## O vacancy near the interface of a Hf0.5Zr0.5O2 and SiO2 bilayer on Si(001), Hf0.5Zr0.5O2 outermost, 2.3 Å into the amorphous SiO2 from interface 3, the second interface of SiO2 with Hf0.5Zr0.5O2, at a site bonded to 2 Si
HSE06 hybrid DFT results
remark: one site in one model
total spin magnetic moment (q = +1): 1 Bohr magnetons
smallest Si-Si interatomic distance across the vacant site (charge state +1): 5.12 Å
largest atomic Hirshfeld spin population, on Si, charge state +1: 0.69 Bohr magnetons

## 4H-silicon carbide (space group P63mc), (O_C + O_i) complex, 4H polytype, charge 0, C1 but nearly Cs symmetry, local vibrational mode: the 2nd highest of 3, an asymmetric Si-O-Si stretch
r2SCAN meta-GGA results
harmonic frequency ω: 1118 cm-1
harmonic vibrational wavenumber after ¹⁶O → ¹⁸O substitution of both defect O atoms: 1070 cm-1

## single manganese adatom on suspended monolayer GaSe without defects
RPBE on r2SCAN+rVV10 geometries results
remark: the same calculation in r2SCAN+rVV10 missed its lab check
E_bind at the most favourable binding site, free-atom reference, positive when bound: 1.34 eV
saddle-point energy for passing through, measured from the free-atom limit: -0.01 eV

## hydrogenated amorphous silicon carbonitride (SiCN:H) with 39% H (modelled as Si36N22C28H54), one NH3 molecule, at one cell's bottleneck, centred 1.9 Å from the nearest atom of the undisturbed glass, closest contact N to H 2.02 Å
rev-vdW-DF2 on r2SCAN+rVV10 geometries results
remark: not checked against measurements; the glass is a bond-switching model
permeation activation energy EP (maximum along the most favorable pathway through the glass, measured from the free gas): 0.30 eV
migration barrier from the lowest-energy site to the highest saddle point on the most favorable path through the glass: 0.85 eV

## reaction cyclo[CH(Si)CHCHCHCH]* → (Cp)* + Si* on Si-terminated C54-TiSi2(111)
rev-vdW-DF2 results
remark: not checked against measurements; the surface itself rearranges
ΔrE for separately adsorbed species: -0.16 eV

## ordered In0.125Al0.875N (space group Cm), Na_Al center, atomically ordered alloy, substitution at the 2a Wyckoff site, 4 neighbouring N atoms, average site–N distance 1.91 Å
r2SCAN with HSE06 band edges results
remark: a further charge may be stable
maximum stable charge state: 0.00 e
lower end of the stable charge-state range: -2 e

## GeFCl2⁺ + H + 2e⁻ channel in electron ionization of gaseous GeHFCl2
CCSD(T)//ωB97X-D3(BJ) results
remark: not checked against measurements
thermodynamic energy threshold E_thr at 0 K: 12.32 eV

## Ni(EtCp) adsorbed on Al/Ni-terminated NiAl(110)
optB88-vdW//rev-vdW-DF2 results
remark: the same calculation in rev-vdW-DF2 missed its lab check
energy of formation from Ni(s), CH4(g) and H2(g): 5.87 eV

## CNH2 bound to the silicon-terminated (10-11) face of hexagonal-phase MoSi2
rev-vdW-DF2 results
remark: this method missed its lab check
E_f [CH4(g)/NH3(g)/H2(g) reference]: 1.34 eV

## benzotriazole adsorbed on hydroxylated anatase TiO2(001), with 4.7 terminal OH per nm², molecular adsorption, coverage 0.78 nm⁻²
r2SCAN+rVV10 results
remark: the real surface's reconstruction is left out
surface distortion energy: 0.49 eV
energy cost of distorting the adsorbate from its free geometry to its adsorbed geometry: 0.04 eV
interaction energy of the deformed adsorbate and surface: -1.66 eV
nonlocal correlation contribution to the adsorption energy (dispersion): -0.42 eV

## polar orthorhombic (Pca21) ZrO2 with Y on 6.25% of the cation sites and compensating vacancies on 1.56% of the O sites, (001) film at 0% biaxial strain, one quasi-random Zr30Y2O63 cell, single domain, axis 1 the long one and 3 along the polarization as counted from fluorite
r2SCAN+rVV10 results
remark: not checked against measurements
piezoelectric tensor component e33: -1.51 C/m2
piezoelectric tensor component e31: -1.26 C/m2
piezoelectric tensor component e32: -1.77 C/m2
piezoelectric tensor component e15: -0.18 C/m2
piezoelectric tensor component e24: 0.71 C/m2

## amorphous Al2O3 film between (110)-oriented molybdenum electrodes, O atom (bonded to 3 Al at 1.83 to 1.91 Å and 1 Mo at 2.23 Å; 2.2 Å into the amorphous Al2O3 from the electrode's outer plane) in a stack
r2SCAN ΔSCF results
remark: atoms' shifts narrowly missed their lab check; one small model of the interface; the stack has a lower, rebuilt form; the oxide's binding energies are probably too high
O 1s core-level binding energy referenced to EF and calibrated against one experimental peak: 531.39 eV